Q: What does AM05+U+SOC give for Eu2PdPtGe6 (Amm2)?
A: The N(E) within ~0.4 eV of E_F is 0.329 states/eV per atom, the maximum spin magnetic moment on a single atom is 6.706 μB and the maximum magnitude of the site-projected orbital moment is 0.038 μB.

Q: What does PBEsol on HSE06 bands + SOC give for gamma-InSe (R3m)?
A: The mobility of holes parallel to the basal plane at T = 300 K is 40.67 cm²/(V s), the c-axis hole mobility at 300 K is 298.1 cm²/(V s), the average hole mobility in the strained plane at 300 K is 40.67 cm²/(V s) and the hole mobility perpendicular to the strained plane at 300 K is 298.1 cm²/(V s).
In experiments on InSe (phase not stated), the hole mobility is 5 cm²/(V s).

Task: estimate the SG4 result for OSeY (Cmce).
Answer: average volume per atom 17.5 A^3/atom

Task: estimate the r2SCAN meta-GGA result for La₂PtCu intermetallic (Amm2) (remark: without LO-TO splitting).
Answer: highest Γ-point phonon frequency 129 cm-1